| Compound | Space group | Case | Method | Remark | Result |
|---|---|---|---|---|---|
| hexagonal Au4CuSn3 | P-6m2 | neutral Cu antisite on the Sn site (site 2 of 2), calculated in a cell of 32 atoms | r2SCAN | - | N(E) within ~0.4 eV of E_F 0.391 states/eV per atom |
| monoclinic zirconium disilicide (ZrSi2) | C2/c | substitutional Ga on the Si site (next to 2 Si and 6 Zr), 1/20 substitution | HSE06 | - | N(E) within ~0.4 eV of E_F 0.178 states/eV per atom |
| 2H-silver | - | substitutional Na, 1/36 substitution | PBEsol | - | N(E) within ~0.4 eV of E_F 0.286 states/eV per atom |
| rhombohedral LaScAu4In2 | R-3m | substitutional Cd on the Au site (14-fold site), 1/16 substitution | r2SCAN | - | N(E) within ~0.4 eV of E_F 0.421 states/eV per atom |
| tetragonal Y3TiGa12 | P4/mmm | neutral interstitial N atom, calculated in a cell of 32 atoms | r²SCAN+D3(BJ) | - | N(E) within ~0.4 eV of E_F 0.379 states/eV per atom |
| tetragonal Ti2NbIn | P4/mmm | - | rev-vdW-DF2 | - | N(E) within ~0.4 eV of E_F 1.085 states/eV per atom |
| tetragonal ScTiNi4Al2 | P4/mmm | substitutional Ta on the Ti site, 1/4 substitution | PBEsol | - | N(E) within ~0.4 eV of E_F 0.668 states/eV per atom |
| MgCu2-type ScNi2 | - | substitutional Zn on the Ni site, 6.25% Zn substitution | HSE06 | - | N(E) within ~0.4 eV of E_F 0.505 states/eV per atom |
| cubic lutetium polonide (LuPo) | Fm-3m | substitutional La on the Lu site, 1/16 substitution | vdW-DF2 | - | N(E) within ~0.4 eV of E_F 0.778 states/eV per atom |
| Hf2Pt9Sb | P4/mmm | - | optB88-vdW | - | N(E) within ~0.4 eV of E_F 0.409 states/eV per atom |
| monoclinic Sc4BiSe2 | P21/m | neutral Bi vacancy, calculated in a cell of 28 atoms | v2-sregTM | - | N(E) within ~0.4 eV of E_F 0.761 states/eV per atom |
| Fe2Ir4Pt3 | C2/m | - | PBEsol | not the ground state | N(E) within ~0.4 eV of E_F 1.101 states/eV per atom; spin polarization near E_F 3.80 %; largest local magnetic moment (spin contribution) 2.685 μ_B |
| CsCl-type PdAl | - | substitutional Bi on the Pd site, 1/16 substitution | rev-vdW-DF2 | - | N(E) within ~0.4 eV of E_F 0.296 states/eV per atom |
| tetragonal cadmium silicon arsenide (CdSiAs2) | P-4m2 | - | HSE06 | - | N(E) within ~0.4 eV of E_F 0.050 states/eV per atom |
| orthorhombic Mn3Ga2Al | Cmmm | neutral Mn vacancy (next to 2 Al, 6 Ga and 4 Mn), calculated in a cell of 36 atoms | r2SCAN | - | N(E) within ~0.4 eV of E_F 0.481 states/eV per atom; spin polarization near E_F -24.51 %; net spin magnetic moment per cell 48.6 μ_B; largest local magnetic moment (spin contribution) 3.472 μ_B |
| monoclinic Mg3La4Co2 | P2/m | - | MS-PBEl | - | N(E) within ~0.4 eV of E_F 0.905 states/eV per atom |